When La2MgPd3Ga4 (space group P-4m2) is calculated with DFT (r2SCAN), the Pd–Ga nearest-neighbor distance is 2.51 Å, the Mg–Ga nearest-neighbor distance is 2.68 Å and the La–Pd nearest-neighbor distance is 3.28 Å.

We ran r²SCAN+rVV10 on La5As4N (space group I4) and found that its La–N nearest-neighbor distance is 2.33 Å and its La–As nearest-neighbor distance is 3.00 Å.

When Al2AgRbCl8 (space group P-3, No. 147) is calculated with r²SCAN+rVV10, the Al–Cl nearest-neighbor distance is 2.14 Å, the Ag–Cl nearest-neighbor distance is 2.73 Å and the Rb–Cl nearest-neighbor distance is 3.63 Å.

When YPd7P2 (space group I4/mmm) is calculated with DFT (r2SCAN), the Pd–P nearest-neighbor distance is 2.40 Å and the Y–Pd nearest-neighbor distance is 2.84 Å.

We ran r²SCAN+rVV10 on C20H18N4O12S2 (space group P-1, No. 2) and found that its O–S nearest-neighbor distance is 1.45 Å.

When GaCo2ScY (space group Imm2, No. 44) is calculated with DFT (r2SCAN), the minimum Co–Co interatomic distance is 2.26 Å, the Co–Ga nearest-neighbor distance is 2.51 Å, the Y–Co nearest-neighbor distance is 2.78 Å and the Sc–Co nearest-neighbor distance is 2.82 Å.

We ran DFT (r2SCAN) on Sn5Co2Sc4 (space group P2/m, No. 10) and found that its Co–Sn nearest-neighbor distance is 2.65 Å, its Sc–Co nearest-neighbor distance is 2.67 Å and its Sc–Sn nearest-neighbor distance is 3.01 Å.

We ran DFT (r2SCAN) on Ir2CoMo (space group Ama2, No. 40) and found that its Mo–Ir nearest-neighbor distance is 2.61 Å, its minimum Ir–Ir interatomic distance is 2.64 Å and its Mo–Co nearest-neighbor distance is 2.64 Å.

When MoCdTlF7 (space group Cmcm, No. 63) is calculated with r²SCAN+U, the Mo–F nearest-neighbor distance is 1.98 Å, the Cd–F nearest-neighbor distance is 2.22 Å and the Tl–F nearest-neighbor distance is 2.93 Å.

We ran DFT (r2SCAN) on AlZnB (space group P3m1, No. 156) and found that its minimum B–B interatomic distance is 1.74 Å, its Al–B nearest-neighbor distance is 2.07 Å and its minimum Zn–Zn interatomic distance is 2.62 Å.

When NaAlSiS4 (space group Cmcm) is calculated with DFT (r2SCAN), the Si–S nearest-neighbor distance is 2.13 Å, the Al–S nearest-neighbor distance is 2.26 Å and the Na–S nearest-neighbor distance is 2.86 Å.

We ran DFT (r2SCAN) on Au6Sr2Ba (space group P6/mmm, No. 191) and found that its minimum Au–Au interatomic distance is 2.72 Å, its Sr–Au nearest-neighbor distance is 3.41 Å and its Ba–Au nearest-neighbor distance is 3.43 Å.

We ran r²SCAN+rVV10 on Tl2Pu2Br7 (space group Cmmm) and found that its Pu–Br nearest-neighbor distance is 2.97 Å and its Tl–Br nearest-neighbor distance is 3.23 Å.

When NaCO2Cl (space group C2/m, No. 12) is calculated with DFT (r2SCAN), the C–O nearest-neighbor distance is 1.16 Å, the Na–O nearest-neighbor distance is 2.51 Å and the Na–Cl nearest-neighbor distance is 2.72 Å.

We ran r²SCAN+U+rVV10 on RuCoKCl6 (space group C2, No. 5) and found that its Ru–Cl nearest-neighbor distance is 2.34 Å, its Co–Cl nearest-neighbor distance is 2.42 Å and its K–Cl nearest-neighbor distance is 3.06 Å.

When AuBaS6 (space group P-1, No. 2) is calculated with r²SCAN+rVV10, the minimum S–S interatomic distance is 2.00 Å, the Au–S nearest-neighbor distance is 2.38 Å and the Ba–S nearest-neighbor distance is 3.16 Å.

When Mn4AgLa3O12 (space group P2, No. 3) is calculated with r²SCAN+U, the Mn–O nearest-neighbor distance is 1.91 Å, the Ag–O nearest-neighbor distance is 2.46 Å and the La–O nearest-neighbor distance is 2.46 Å.

We ran DFT (r2SCAN) on Pu3PO3 (space group R-3, No. 148) and found that its Pu–O nearest-neighbor distance is 2.32 Å and its Pu–P nearest-neighbor distance is 2.91 Å.

When TlMn4O8 (space group C2/m) is calculated with r²SCAN+U, the Mn–O nearest-neighbor distance is 1.90 Å and the Tl–O nearest-neighbor distance is 2.89 Å.

When IrPd2Se2 (space group Ibam, No. 72) is calculated with DFT (r2SCAN), the Ir–Se nearest-neighbor distance is 2.46 Å and the Pd–Se nearest-neighbor distance is 2.46 Å.

When GaAu6Cu2 (space group P4_2/mnm, No. 136) is calculated with DFT (r2SCAN), the Au–Ga nearest-neighbor distance is 2.62 Å and the Cu–Au nearest-neighbor distance is 2.71 Å.

When Cu8GeSe6 (space group Cc, No. 9) is calculated with DFT (r2SCAN), the Cu–Se nearest-neighbor distance is 2.33 Å and the Ge–Se nearest-neighbor distance is 2.34 Å.

When PuMg2RbCl8 (space group P-1, No. 2) is calculated with r²SCAN+rVV10, the Mg–Cl nearest-neighbor distance is 2.39 Å, the Pu–Cl nearest-neighbor distance is 2.69 Å and the Rb–Cl nearest-neighbor distance is 3.17 Å.

We ran DFT (r2SCAN) on Pt8Sr2Ge (space group Amm2, No. 38) and found that its Pt–Ge nearest-neighbor distance is 2.34 Å, its minimum Pt–Pt interatomic distance is 2.65 Å and its Sr–Pt nearest-neighbor distance is 3.10 Å.

When C6H8N2OS (space group P2_1/c, No. 14) is calculated with r²SCAN+rVV10, the H–N nearest-neighbor distance is 1.02 Å, the C–H nearest-neighbor distance is 1.08 Å, the C–O nearest-neighbor distance is 1.21 Å, the C–N nearest-neighbor distance is 1.34 Å and the C–S nearest-neighbor distance is 1.67 Å.

When Ac2NdRb3S6 (space group C2/m, No. 12) is calculated with r²SCAN+rVV10, the Nd–S nearest-neighbor distance is 2.89 Å, the Ac–S nearest-neighbor distance is 3.00 Å and the Rb–S nearest-neighbor distance is 3.35 Å.

When Sn4Pt4La3 (space group Immm, No. 71) is calculated with DFT (r2SCAN), the Pt–Sn nearest-neighbor distance is 2.73 Å and the La–Pt nearest-neighbor distance is 3.17 Å.

We ran r²SCAN+rVV10 on La6PdSb2 (space group P-62m) and found that its La–Pd nearest-neighbor distance is 3.02 Å and its La–Sb nearest-neighbor distance is 3.37 Å.

When CsKTl2Te2 (space group P-3m1) is calculated with r²SCAN+rVV10, the Tl–Te nearest-neighbor distance is 3.28 Å, the K–Tl nearest-neighbor distance is 3.70 Å and the Cs–K nearest-neighbor distance is 3.95 Å.

When AgPd8As2 (space group C2/m, No. 12) is calculated with DFT (r2SCAN), the Pd–As nearest-neighbor distance is 2.40 Å and the Pd–Ag nearest-neighbor distance is 2.69 Å.

We ran DFT (r2SCAN) on Zn4Pt3Mn (space group I4/mmm, No. 139) and found that its Pt–Zn nearest-neighbor distance is 2.59 Å and its Mn–Zn nearest-neighbor distance is 2.66 Å.

We ran r²SCAN+rVV10 on K4PoSe (space group P4/mmm, No. 123) and found that its K–Se nearest-neighbor distance is 3.37 Å and its K–Po nearest-neighbor distance is 3.53 Å.